Task: estimate the optB88-vdW//rev-vdW-DF2 result for HCOOH adsorbed on Ru(0001) precovered with 2.5 acac per nm² (1.59 nm² cell, acac: acetylacetonate) (remark: the same calculation in rev-vdW-DF2 missed its lab check on clean surfaces).
Answer: adsorption energy (negative if bound) -0.75 eV

Q: What does RPBE//rev-vdW-DF2 give for CO2 adsorbed on Ir(111) precovered with 3.9 CO per nm² (1.03 nm² cell) (remark: the same calculation in rev-vdW-DF2 missed its lab check on clean surfaces)?
A: The adsorption energy (negative if bound) is 0.15 eV and the change in adsorption energy from the clean surface (positive if weaker) is 0.05 eV.

Task: estimate the RPBE-D3//r2SCAN+rVV10 result for SiH3(NMe2) adsorbed on α-cristobalite SiO2(101) with 4.9 Si-H per nm² (associative (non-dissociative) adsorption at 0.61 nm⁻²) (remark: not checked against measurements).
Answer: adsorption energy (negative if bound) -0.36 eV

Task: estimate the RPBE-D3//r2SCAN+rVV10 result for B2H6 adsorbed on Ge(100)-(2×1) with one OH and one H per dimer, all OH on the same side of the row (associative (non-dissociative) adsorption at 0.78 nm⁻²) (remark: not checked against measurements).
Answer: adsorption energy (negative if bound) -0.29 eV